Simulation summary

With r2SCAN-D4//ωB97X-D3(BJ), we obtain for the gas-phase reaction Ti(N(CH3)2)4 + Si(OH)(NH2)3 → Ti(OSi(NH2)3)(N(CH3)2)3 + HN(CH3)2 (second reactant: a molecular model of a silanol on nitride; surface modeled: silicon nitride) (remark: not checked against measurements) a ΔH‡ (298 K, singlet path, vs. separated reactants) of -27.5 kJ/mol.
Calculations on a nearest-neighbor v_N–Zr_Al pair in wurtzite AlN (lowest-energy configuration for each charge state) with hybrid DFT (HSE06) (remark: not checked against measurements) yield a (+/0) charge transition level above the VBM of 3.28 eV, a pressure coefficient of ε(+1/0) − EV of 4 meV/GPa and a pressure coefficient of the energy separation from the (+1/0) level up to the CBM of 40 meV/GPa.
Calculations on Rh(CH2CHCH2)(CO)2 + BH3 → RhH(CO)2 + BH2CH2CHCH2 (gas-phase ligand exchange) with PBE0-D3(BJ)//ωB97X-D3(BJ) (remark: not checked against measurements) yield an enthalpy of reaction at 298 K of 89.7 kJ/mol.
With harmonic transition-state theory on r2SCAN+rVV10//rev-vdW-DF2, we obtain for the reaction Ta((CH3)3CNH)(NH2)* → Ta((CH3)3CNH2)(NH)* on N-terminated ε-TaN(10-11) (remark: the same calculation in rev-vdW-DF2 missed its lab check on barriers) a log₁₀ of the forward rate constant kf (s⁻¹) at 200 °C of -3.2, a log₁₀ of the forward rate constant kf (s⁻¹) at 300 °C of -0.2, a log₁₀ of the forward rate constant kf (s⁻¹) at 400 °C of 1.9 and a log10 of the reverse rate coefficient in s⁻¹ at 300 °C of 2.2.
With HSE06 on r2SCAN geometries, we obtain for an In atom (neighbours O at 2.05, 2.07, 2.13, 2.26, 2.27 and 2.45 Å; nearest metal Ga at 3.07 Å; 3.56 Å from the defect) at an O vacancy holding two H (charge +1; as two H on metals; the missing O was bonded to 3 In and 1 Zn; nearest metals In at 2.0 Å, Zn at 2.1 Å, In at 2.3 Å, In at 2.5 Å and Zn at 3.6 Å) in amorphous InGaZnO_x (In/Ga/Zn molar ratio 2/1/2) (remark: a learned potential made the glass; the structure isn't a minimum in HSE06; this form is never the stable one in HSE06) a s-orbital spin population in the atom's PAW sphere of -0.002 electrons, a np↑ − np↓ within the atomic PAW sphere of -0.001 electrons and a d-projected spin population within the atomic PAW sphere of 0.001 electrons.
With r2SCAN+rVV10, we obtain for Mn single atom on defective free-standing 1H-WSe2 monolayer with one missing W atom (deposited from above, final relaxed position) a QTAIM charge of Mn of 0.99 e, a Hirshfeld atomic spin moment, Mn of 2.92 Bohr magnetons, a net magnetic moment (spin) of 1 Bohr magnetons, a distance of closest approach between Mn and Se atoms of 2.44 Å and a distance of closest approach between Mn and W atoms of 3.20 Å.
With PBEsol on r2SCAN geometries, we obtain for slip by [001] on (100) in RhAl (space group Pm-3m) (remark: not checked against measurements) an unstable stacking fault energy γ_usf with relaxation only normal to the slip plane of 1659 mJ/m².
With transition-state theory on CCSD(T)//PBE0-D3(BJ), we obtain for the gas-phase reaction Ca(NEt2)2 → CaH(NEt2) + EtN=CHMe (remark: not checked against measurements; the saddle lies below the separated products) a log10 of the high-pressure-limit unimolecular rate constant k∞ in s⁻¹ at 200 °C of 2.3, a log10 of the high-pressure-limit unimolecular rate constant k∞ in s⁻¹ at 300 °C of 5.4 and a log10 of the high-pressure-limit unimolecular rate constant k∞ in s⁻¹ at 400 °C of 6.6.